Calculated properties

With r2SCAN+rVV10, we obtain for layered hexagonal AlN co-doped with 8.33 cat% Zn and 8.33 cat% Ti, held flat (clamped to the wurtzite phase's (0001) plane at -1% biaxial strain, one quasi-random Al40Zn4Ti4N48 cell) an effective coordination number of Al of 3.4, a mean bond length of Al of 1.805 Å, an effective coordination number of Zn of 3.2, a mean bond length of Zn of 1.890 Å, an effective coordination number of Ti of 3.8 and a mean bond length of Ti of 1.873 Å.